Computed values

At the scattering in proportion to the density of states in r²SCAN with spin-orbit coupling level, As8CdGa6Ge (F-43m, no. 216) (temperature: 300, doping: 20) shows a Seebeck coefficient α with DOS-proportional scattering at an n-type carrier density of 10²⁰ cm⁻³ and 300 K of -67 μV K⁻¹ and a Seebeck coefficient α at room temperature for 10²⁰ cm⁻³ hole doping with relaxation time τ ∝ 1/DOS of 14 μV K⁻¹.